{"compound": "Lu3Pd3GeAs2", "space_group": "No. 156", "system": "no spin", "method": "r2SCAN meta-GGA", "density [g/cm³]": 9.60, "cohesive energy [eV/atom]": 4.92, "states at Fermi level [per eV per atom]": 0.266}